Calculated properties

Within r²SCAN, the Ti(Sc) defect (site 1 of 3) in Rh4 Sc5 Zr1 in P4/mmm (1-in-20 replacement) is found to have a substitution energy of 0.67 eV.
Li substituting for Cu (5-fold site) in Sr2Cu3InSn4 in P-4m2 (1 in 12) was studied in GGA-PBEsol, where its substitution energy equals -0.25 eV.
Within r²SCAN, the Hg(Ga) defect (site 3 of 4) in Al3 Ga4 N5 P2 in Cm (1-in-8 replacement) is found to have a substitution energy of 3.47 eV.
Within r²SCAN, the Ir(Ti) defect in c-titanium disulphide (1-in-16 replacement) is found to have a substitution energy of 3.61 eV.
Within PBEsol+D3, the Ge(Sb) defect (8-fold site) in Ba1 Ca1 Sb2 Zn1 in Cmc21 (1-in-12 replacement) (remark: doubtful: it includes the strain energy of another functional's geometry) is found to have a substitution energy of 1.03 eV.
The Ga(Si) defect in B1 Ni6 Si2 in P31m (1-in-6 replacement) was studied in GGA-PBEsol, where its substitution energy equals 0.85 eV.
Within HSE, the Se(As) defect in Al1 As2 Ga2 P1 in Cm (1-in-10 replacement) (remark: doubtful: it includes the strain energy of another functional's geometry) is found to have a substitution energy of 0.87 eV.
The Cd(Al) defect (next to 10 Al and 2 Si) in Al8 Si1 in I4/mmm (1-in-64 replacement) was studied in GGA-PBEsol, where its substitution energy equals 0.61 eV.
The Cr(Y) defect in C3 N6 Y2 in P-1 (1-in-6 replacement) was studied in vdW-DF2 (remark: doubtful: it includes the strain energy of another functional's geometry), where its substitution energy equals 5.55 eV.
The Ge(In) defect (next to 2 In and 10 Sr) in In3 O2 Sr7 in P2/m (1-in-6 replacement) was studied in MS-B86bl (remark: doubtful: it includes the strain energy of another functional's geometry), where its substitution energy equals 0.18 eV.
Cd substituting for Ga (site 1 of 2) in Ga3AlSb4 in P-4m2 (1 in 12) was studied in MS1 (remark: doubtful: it includes the strain energy of another functional's geometry), where its substitution energy equals 0.63 eV.
The Te(As) defect (site 1 of 2) in Al2 As3 Ga2 P1 in Fmm2 (1-in-12 replacement) was studied in r²SCAN, where its substitution energy equals 1.34 eV.
Within GGA-PBEsol, the Te(Se) defect (site 1 of 3) in Cd2 Hg2 S1 Se3 in Pm (1-in-12 replacement) is found to have a substitution energy of 0.30 eV.
Within mBEEF, O substituting for F in alpha-cristobalite BeF2 in P41212 (1 in 16) (remark: doubtful: it includes the strain energy of another functional's geometry) is found to have a substitution energy of 3.57 eV.
Within DFT-LDA, the Ta(V) defect in Mg1 O3 V1 in Cmcm (1-in-6 replacement) (remark: doubtful: it includes the strain energy of another functional's geometry) is found to have a substitution energy of -0.21 eV.
Within r²SCAN, the Ir(Mn) defect in tau-manganese aluminum in P4/mmm (1-in-16 replacement) is found to have a substitution energy of -1.17 eV.
Within HSE, the Sn(Sb) defect in Au1 In1 Ni2 Sb1 in P3m1 (1-in-6 replacement) is found to have a substitution energy of -0.01 eV.
The O(N) defect (next to 2 Mg, 3 Nb and 1 Sc) in Mg1 N4 Nb2 Sc1 in P2/m (1-in-16 replacement) was studied in r²SCAN (remark: doubtful: the cells may differ in a second way, such as a distortion that only some of them made, so their differences needn't come from the stated change), where its substitution energy equals -2.77 eV.
Within OFR2, the Mo(Nb) defect in Ca1 Nb2 Ru3 in P4/mmm (1-in-8 replacement) (remark: doubtful: it includes the strain energy of another functional's geometry) is found to have a substitution energy of 1.33 eV.
Within MACE-MPA-0 (machine-learned potential), the Bi(Ge) defect in quartz-type germanium(IV) oxide (1-in-9 replacement) is found to have a substitution energy of 2.78 eV.
The Ta(Nb) defect in Nb1 Pt1 Ru2 in P4/mmm (1-in-8 replacement) was studied in r²SCAN, where its substitution energy equals -0.21 eV.
La substituting for Ti in TiO2-II in Pbcn (1 in 8) was studied in MACE-MPA-0+D3(BJ) (machine-learned potential), where its substitution energy equals 1.06 eV.
Within HSE, the Fe(Ta) defect (site 1 of 2) in 6R-tantalum disulphide (1-in-8 replacement) (remark: doubtful: it includes the strain energy of another functional's geometry) is found to have a substitution energy of 2.57 eV.
Within GGA-PBEsol, As substituting for Cd in stannite Cu2CdSiTe4 in I-42m (1 in 4) is found to have a substitution energy of 1.88 eV.